Simulation summary

crystal, symmetry, functional, mean separation ⟨d⟩ between strontium and its 12 closest neighbors [Å], mean separation ⟨d⟩ between barium and its 12 closest neighbors [Å]
ordered Ba₀.₇₅Sr₀.₂₅AgP₀.₅As₀.₅, "Cm, #8", r²SCAN, 3.382, 3.444